First-principles data

Formula  Space group  Method  Calculated minimum direct energy gap [eV]
FeMnTe2  Pmma, #51  HSE06 hybrid DFT  1.15
Al2CuPN4  Pmn2_1, #31  HSE06 hybrid DFT  4.16
TiPd2PbO5  Cmmm, #65  r2SCAN meta-GGA  0.45
Sr4As2Te  I-42d  HSE06 hybrid DFT  2.22
Rh3CoO6  Pna2_1, #33  r²SCAN+U  0.25
Cu4Ca5S7  P6_3/mmc, #194  r2SCAN meta-GGA  2.12
ordered In0.8Al0.2N  Pna2_1, #33  r2SCAN meta-GGA  0.79
ThBeN2  I-42d, #122  HSE06 hybrid DFT  2.52